Computed values

monoclinic HfO$_2$ (P21/c) alloyed with Ti at 12.5% of the metal sites, +2% biaxial strain relative to the polar phase's (111) plane, lowest-energy orientation for this phase, one Hf$_{28}$Ti$_4$O$_{64}$ SQS cell | r2SCAN+rVV10 (remark: not checked against measurements) | one third of the trace of the static dielectric tensor at fixed strain 21.3 | out-of-plane static permittivity at fixed strain, long axis about 55° and twofold axis about 55° from the film normal, with the normal inside the obtuse monoclinic angle 23.0 | average high-frequency dielectric constant ε$_∞$ 4.99 | smallest principal value of ε$_r$^S (static) 16.6 | middle principal static relative permittivity at fixed strain 23.5 | largest principal low-frequency dielectric constant, clamped (fixed strain) 23.9
Hf$_{0.5}$Zr$_{0.5}$O$_2$ in the tetragonal P42/nmc structure with Al replacing 6.25% of the cations, charge-balanced by vacancies on 1.56% of the O sites, -3% biaxial strain relative to the polar phase's (001) plane, lowest-energy orientation for this phase, one Hf$_{15}$Zr$_{15}$Al$_2$O$_{63}$ SQS cell | LDA (remark: the same calculation in r2SCAN+rVV10 missed its lab check) | one third of the trace of the static dielectric tensor at fixed strain 36.2 | static relative permittivity perpendicular to the film (constant strain, fourfold axis normal to the film) 19.1 | smallest principal value of ε$_r$^S (static) 19.1 | middle principal static relative permittivity at fixed strain 36.9 | largest principal low-frequency dielectric constant, clamped (fixed strain) 52.6
r-TiO$_2$ (rutile phase), (110) film strained 25% of the way to the lattice of WO2, space group Imma, the ideal rutile cell's axes a ≤ b, single domain at 0 K and fixed strain | LDA (remark: the same calculation in r2SCAN+rVV10 missed its lab check; undoped rutile TiO2 comes out much too soft) | average static permittivity ⟨ε$_s$⟩ 177 | out-of-plane static dielectric constant 116 | static dielectric constant ε$_0$ in the a direction 140 | static dielectric constant along b 140 | c-axis static dielectric constant 250
monoclinic (P21/c) Hf0.5Zr0.5O2 with Y on 6.25% of the cation sites, Ge on 3.12% of the cation sites and compensating vacancies on 1.56% of the O sites, stress-free, one quasi-random Zr15Hf14Y2GeO63 cell | GGA-PBEsol | one third of the trace of the static dielectric tensor at fixed strain 19.1 | smallest principal value of ε$_r$^S (static) 16.1 | middle principal static relative permittivity at fixed strain 19.8 | largest principal low-frequency dielectric constant, clamped (fixed strain) 21.4
Sc,Nb-codoped polar orthorhombic ZrO$_2$ (Pca2₁) with 12.5% Sc and 12.5% Nb on the cation sites, cell and ions relaxed to zero stress, single Zr$_{24}$Sc$_4$Nb$_4$O$_{64}$ SQS cell | GGA-PBEsol | one third of the trace of the static dielectric tensor at fixed strain 28.0 | static dielectric constant for E ∥ a (long axis), clamped cell 24.2 | constant-strain static dielectric constant, b-axis component 30.6 | low-frequency dielectric constant along [001], the polar axis, at constant strain 29.3
m-HfO$_2$ (space group P21/c) with substitutional Gd at 6.25% and Ce at 3.12% of cation sites plus charge-compensating vacancies at 1.56% of O sites, cell and ions relaxed to zero stress, single Hf$_{29}$Gd$_2$CeO$_{63}$ SQS cell | r2SCAN+rVV10 | one third of the trace of the static dielectric tensor at fixed strain 18.1 | smallest principal value of ε$_r$^S (static) 15.3 | middle principal static relative permittivity at fixed strain 18.8 | largest principal low-frequency dielectric constant, clamped (fixed strain) 20.1
monoclinic P21/c phase of ZrO$_2$ with 12.5% of its cations replaced by silicon atoms grouped on neighbouring sites, Zr$_{28}$Si$_4$O$_{64}$ supercell, zero stress | r2SCAN+rVV10 (remark: the monoclinic phase is strongly distorted) | one third of the trace of the static dielectric tensor at fixed strain 19.4 | smallest principal value of ε$_r$^S (static) 16.5 | middle principal static relative permittivity at fixed strain 18.6 | largest principal low-frequency dielectric constant, clamped (fixed strain) 23.2
tetragonal ZrO$_2$:Ce (P42/nmc, Ce at 6.25% of cations), +2% biaxial strain relative to the polar phase's (111) plane, lowest-energy orientation for this phase, one Zr$_{30}$Ce$_2$O$_{64}$ SQS cell | GGA-PBEsol (remark: the same calculation in r2SCAN+rVV10 missed its lab check; the tetragonal cell is distorted, and is tetragonal only on average; linear only in small fields) | one third of the trace of the static dielectric tensor at fixed strain 54.0 | static ε$_{zz}$ at fixed strain, z along the film normal and the fourfold axis at about 55° to z 40.2 | smallest principal value of ε$_r$^S (static) 22.0 | middle principal static relative permittivity at fixed strain 47.3 | largest principal low-frequency dielectric constant, clamped (fixed strain) 92.7
anatase TiO2 with 1 Ga for Ti and 1 Cl for O in 16 formula units, lowest arrangement found, stress-free, space group P1, the ideal anatase cell's axes a ≤ b, single domain at 0 K and fixed strain | GGA-PBEsol (remark: the same calculation in r2SCAN+rVV10 missed its lab check; the cell is polar, so this may be a frozen ferroelectric's response) | average static permittivity ⟨ε$_s$⟩ 47.7 | static dielectric constant ε$_0$ in the a direction 52.4 | static dielectric constant along b 62.5 | c-axis static dielectric constant 28.3
ZrO$_2$ in the tetragonal P42/nmc phase with 6.25% lutetium and 6.25% tantalum substitution on the cation sublattice, cell and ions relaxed to zero stress, single Zr$_{28}$Lu$_2$Ta$_2$O$_{64}$ SQS cell | r²SCAN (remark: the same calculation in r2SCAN+rVV10 missed its lab check) | one third of the trace of the static dielectric tensor at fixed strain 57.0 | smallest principal value of ε$_r$^S (static) 19.7 | middle principal static relative permittivity at fixed strain 68.8 | largest principal low-frequency dielectric constant, clamped (fixed strain) 82.6
tetragonal (P42/nmc) ZrO2 with Al on 6.25% of the cation sites and compensating vacancies on 1.56% of the O sites, clamped to the polar phase's (001) plane at -2% biaxial strain, in its own lowest orientation, one quasi-random Zr30Al2O63 cell | GGA-PBEsol (remark: the same calculation in r2SCAN+rVV10 missed its lab check) | one third of the trace of the static dielectric tensor at fixed strain 36.3 | static ε^S$_{33}$ in the film frame, with the fourfold axis in the film plane 45.9 | smallest principal value of ε$_r$^S (static) 20.9 | middle principal static relative permittivity at fixed strain 42.0 | largest principal low-frequency dielectric constant, clamped (fixed strain) 46.1
monoclinic (P21/c) HfO2 with La on 18.8% of the cation sites and compensating vacancies on 4.69% of the O sites, stress-free, one quasi-random Hf26La6O61 cell | r2SCAN+rVV10 | one third of the trace of the static dielectric tensor at fixed strain 19.1 | smallest principal value of ε$_r$^S (static) 17.0 | middle principal static relative permittivity at fixed strain 19.2 | largest principal low-frequency dielectric constant, clamped (fixed strain) 21.1
perovskite SrTiO3 with 1 Mg for Ti and 1 O vacancy in 8 formula units, lowest arrangement found, stress-free, space group P1, pseudocubic axes a ≤ b ≤ c, single domain at 0 K and fixed strain | GGA-PBEsol (remark: the same calculation in r2SCAN+rVV10 missed its lab check; a very soft mode makes the permittivity uncertain along one axis; functionals disagree over twofold along one direction; the cell is polar, so this may be a frozen ferroelectric's response; omits the quantum motion that keeps real SrTiO3 non-polar) | average static permittivity ⟨ε$_s$⟩ 510 | static dielectric constant ε$_0$ in the a direction 230 | static dielectric constant along b 203 | c-axis static dielectric constant 1090
tetragonal (P42/nmc) HfO2 with Er on 6.25% of the cation sites and compensating vacancies on 1.56% of the O sites, clamped to the polar phase's (111) plane at 0% biaxial strain, in its own lowest orientation, one quasi-random Hf30Er2O63 cell | GGA-PBEsol (remark: the same calculation in r2SCAN+rVV10 missed its lab check; the tetragonal cell is distorted, and is tetragonal only on average) | one third of the trace of the static dielectric tensor at fixed strain 34.6 | static ε$_{zz}$ at fixed strain, z along the film normal and the fourfold axis at about 55° to z 31.1 | smallest principal value of ε$_r$^S (static) 22.0 | middle principal static relative permittivity at fixed strain 34.7 | largest principal low-frequency dielectric constant, clamped (fixed strain) 47.2
O-deficient, Er-doped monoclinic ZrO$_2$ (P21/c), 6.25% of cation sites holding Er and 1.56% of O sites empty for charge neutrality, cell and ions relaxed to zero stress, single Zr$_{30}$Er$_2$O$_{63}$ SQS cell | HSE | one third of the trace of the static dielectric tensor at fixed strain 18.9 | smallest principal value of ε$_r$^S (static) 16.4 | middle principal static relative permittivity at fixed strain 19.4 | largest principal low-frequency dielectric constant, clamped (fixed strain) 21.0
Ruddlesden-Popper Sr3Ti2O7 with 2 Zr for Ti in 2 formula units, lowest arrangement found, stress-free, space group P21, the ideal Ruddlesden-Popper cell's axes a ≤ b, single domain at 0 K and fixed strain | LDA (remark: the same calculation in r2SCAN+rVV10 missed its lab check; functionals disagree on whether it's polar; the cell is polar, so this may be a frozen ferroelectric's response) | average static permittivity ⟨ε$_s$⟩ 48.2 | static dielectric constant ε$_0$ in the a direction 61.2 | static dielectric constant along b 61.2 | c-axis static dielectric constant 22.2